orthorhombic BaSi$_{2}$ by r²SCAN with spin–orbit coupling => valence spin splitting 0.00 meV, valence spin splitting coefficient α 0.00 eV Å, conduction spin splitting 0.00 meV, conduction spin splitting coefficient α 0.00 eV Å
Ba2 Se2 Sn1 Te2 in P2$_{1}$/m by r²SCAN with spin–orbit coupling => valence spin splitting 0.00 meV, valence spin splitting coefficient α 0.00 eV Å, conduction spin splitting 0.00 meV, conduction spin splitting coefficient α 0.00 eV Å
Al1 Be1 H1 O5 Si1 in P2$_{1}$/c by r²SCAN with spin–orbit coupling => valence spin splitting 0.00 meV, valence spin splitting coefficient α 0.00 eV Å, conduction spin splitting 0.00 meV, conduction spin splitting coefficient α 0.00 eV Å
C16H18Cs2N4O12V2 in P-1 by r²SCAN with spin–orbit coupling => valence spin splitting 0.00 meV, valence spin splitting coefficient α 0.00 eV Å, conduction spin splitting 0.00 meV, conduction spin splitting coefficient α 0.00 eV Å
Sn3Te2I2 in C2/m by r²SCAN with spin–orbit coupling => valence spin splitting 0.00 meV, valence spin splitting coefficient α 0.00 eV Å, conduction spin splitting 0.00 meV, conduction spin splitting coefficient α 0.00 eV Å
C$_{12}$H$_{13}$ClO in Cc by r²SCAN with spin–orbit coupling => valence spin splitting 0.00 meV, conduction spin splitting 0.00 meV
Ge1 I8 Na6 in Fm-3m by r²SCAN with spin–orbit coupling => valence spin splitting 0.00 meV, valence spin splitting coefficient α 0.00 eV Å, conduction spin splitting 0.00 meV, conduction spin splitting coefficient α 0.00 eV Å
C$_{8}$H$_{24}$La$_{2}$O$_{20}$P$_{4}$ in P-1 by r²SCAN with spin–orbit coupling => valence spin splitting 0.00 meV, valence spin splitting coefficient α 0.00 eV Å, conduction spin splitting 0.00 meV, conduction spin splitting coefficient α 0.00 eV Å